{"formula": "V2RuB2", "sg": "Cmmm", "xc": "r²SCAN", "shortest B–B distance [Å]": 1.76, "nearest-neighbour V–B distance [Å]": 2.22, "nearest-neighbour Ru–B distance [Å]": 2.30}
{"formula": "orthorhombic IrCo5W2", "sg": "Amm2", "xc": "r²SCAN", "nearest-neighbour W–Co distance [Å]": 2.49, "shortest Co–Co distance [Å]": 2.51, "nearest-neighbour Co–Ir distance [Å]": 2.51}